gaseous Co(NO) (name: nitrosylcobalt) was studied in CCSD(T)//ωB97X-D3(BJ) (remark: not checked against measurements; a ground state's spin is unsure; lacks the spin-orbit correction), where its adiabatic ionization energy equals 6.97 eV and its adiabatic electron affinity equals 1.39 eV. Within r2SCAN+rVV10, InMe3 adsorbed on bare rutile SnO2(110) (coverage 0.78 per nm², reacted: split into InC2H6 (on O) and CH3 (on O), 1 In-C bond opened) (remark: electrons probably enter the slab's conduction band, so it's sensitive to the cell and method) is found to have a nonlocal dispersion term of the adsorption energy of -0.46 eV. Within r2SCAN+rVV10, a wurtzite-phase AlN(0001) capacitor with SrO-terminated SrNbO3(001) top and bottom electrodes shorted together (8 cation planes thick, cubic perovskite SrNbO3 strained to fit the film, abrupt single-domain model) (remark: not checked against measurements) is found to have a mean out-of-plane polar cation-anion offset in the bulk of 0.59 Å. Within r²SCAN, a Ga atom (with a share of the trapped electrons; neighbours O at 1.89, 1.89 and 1.91 Å; nearest metal Zn at 2.40 Å; 2.42 Å from the defect) at an O vacancy holding one H (charge -1; as H on metal; the missing O was bonded to 2 Ga and 2 Zn; nearest metals Zn at 2.0 Å, Ga at 2.0 Å, Zn at 2.0 Å, Ga at 2.4 Å and Zn at 3.3 Å) in amorphous InGaZnO4 (a-InGaZnO4) (remark: such values missed their lab check; a learned potential made the glass; metals trap two of the electrons, and in HSE06 such forms are almost never as stable as charge +1) is found to have a quadrupole coupling C_Q of ⁷¹Ga of 14.2 MHz and a field-gradient asymmetry η of 0.53.